HgGa2O4 (Fd-3m, cubic); r2SCAN meta-GGA; formation energy per atom: -1.55 eV/atom
CaCdO2 (R-3m, rhombohedral); r2SCAN meta-GGA; atomic volume: 13.3 Å3/atom
Ta2Cr2C3 (R-3m, rhombohedral); r2SCAN meta-GGA; formation energy per atom: -0.39 eV/atom
cesium tetraperoxotantalate(V) (I-42m, tetragonal); r2SCAN meta-GGA; theoretical E_gap: 3.90 eV